DFT results

Compound & Theory & Result \\
\hline
Ba2Nb5O9(001) on lithium iodide (100) & r²SCAN+rVV10 & shortest interatomic distance across the interface 2.16 Å; interfacial dipole shift -1.80 eV \\
titanium dioxide (100) (P42/mnm) on cubic carbon(110) & r²SCAN+rVV10 & shortest interatomic distance across the interface 1.39 Å \\
InPS4(100) on SiC2N4(111) & r²SCAN+rVV10 & shortest interatomic distance across the interface 1.71 Å \\
titanium(10-10) on thallium bromide (110) & r²SCAN+rVV10 & shortest interatomic distance across the interface 2.58 Å; interfacial dipole shift -0.404 eV \\
molybdenum disilicide (001) on beryllium telluride (100), fit 2 & r²SCAN+rVV10 & shortest interatomic distance across the interface 2.21 Å; interfacial dipole shift 0.0829 eV \\
titanium(10-11) on thorium oxysulfide (001) & r²SCAN+rVV10 & shortest interatomic distance across the interface 2.49 Å; interfacial dipole shift -0.595 eV \\
Y2BiO2(001) on tungsten trioxide (001) & r²SCAN+rVV10 & shortest interatomic distance across the interface 2.51 Å; interfacial dipole shift -1.59 eV \\
cubic tantalum nitride (100) on c-BN(110) & r²SCAN+rVV10 & shortest interatomic distance across the interface 2.01 Å; interfacial dipole shift -2.45 eV \\
tungsten carbide (10-10) on lithium hydride (100), fit 2 & r²SCAN+rVV10 & shortest interatomic distance across the interface 1.11 Å; interfacial dipole shift 1.49 eV \\
Pnma Ni3B(010) on R-3m Sb2Te3(0001) & r²SCAN+rVV10 & shortest interatomic distance across the interface 2.45 Å; interfacial dipole shift 0.532 eV \\
P4/mmm MnIr(112) on Pm-3m SrTiO3(110) & r²SCAN+rVV10 & shortest interatomic distance across the interface 1.83 Å; interfacial dipole shift 0.0661 eV \\
copper dialuminide (211) on TiPtSn(110) & r²SCAN+rVV10 & shortest interatomic distance across the interface 2.43 Å; interfacial dipole shift -0.0289 eV \\